| crystal | space group | system | functional | calculated smallest direct gap [eV] | lab value |
|---|---|---|---|---|---|
| AlBN$_{2}$ | Cm | -1.6% biaxial strain in the (100) plane | PBEsol | 3.707 | - |
| NaLaZr$_{2}$O$_{6}$ | Amm2 | - | r2SCAN | 4.245 | - |
| Sn$_{2}$ZrTiO$_{6}$ | P4/mmm | on the lattice of Pb2ZrTiO6 | PBE+U | 1.607 | - |
| Na$_{2}$CO$_{3}$ | C2/m | +2% biaxial strain in the (010) plane, other dimensions held | HSE06@PBE | 5.873 | - |
| SnZrS4 | P-3m1 | - | LDA | 1.379 | - |
| 4H-SiC | - | at 9 GPa | GW (G0W0 from PBE) | 4.327 | SiC (3C, F-43m) at ambient pressure: smallest direct gap = 6.0 eV (298 K) |
| GeHfO$_{3}$ | Amm2 | - | PBE0 | 4.897 | - |
| Na3AsS4 | I-43m | - | GW (G0W0 from PBE) | 3.114 | - |
| CdCl2 | - | sheet, -1% biaxial strain in its plane | PW91 | 3.907 | - |
| GeSiO$_{4}$ | Cmmm | +0.75% uniaxial strain along [100] | GW (G0W0 from PBE) | 5.487 | - |
| cubic perovskite YAlO3 | Pm-3m | - | HSE06@PBE | 5.376 | - |
| CsKPb$_{2}$Cl$_{6}$ | P4/mmm | - | PBEsol+D3(BJ) | 1.698 | - |
| BaPbZr$_{2}$O$_{6}$ | Cmmm | - | HSE06@PBE | 4.498 | - |
| MgI2 | - | sheet, -1.6% uniaxial strain in its plane, at right angles to a shortest lattice vector | vdW-DF-cx | 4.231 | - |
| YI$_{3}$ | - | 2D form, on the lattice of BiI3 | HSE06 | 4.319 | - |
| MgZnCl4 | P-4m2 | +1% uniaxial strain along [110] | HSE06@PBE | 5.618 | - |
| PbZnSSe | P3m1 | on the lattice of PbCdSSe | PBE+U | 1.721 | - |
| TlY2CuS4 | Cmcm | - | r2SCANh | 2.025 | - |
| La2LuScO6 | P-6m2 | - | HSE06 | 5.087 | - |
| hexagonal GaN | - | at 1.5 GPa | GW (G0W0 from PBE) | 2.521 | GaN (hexagonal, P63mc) at ambient pressure: band gap = 3.45 eV |
| MoSeTe | R3m | - | GW (G0W0 from PBE) | 1.621 | - |
| BeY3PS4 | P-43m | -1.5% biaxial strain in the (001) plane | PBE0@PBE | 3.213 | - |
| In8TeSSe6 | P3m1 | - | rev-vdW-DF2 | 0.180 | - |
| MgCd2ZnS4 | P3m1 | +1% biaxial strain in the (0001) plane | PBEsol | 1.532 | - |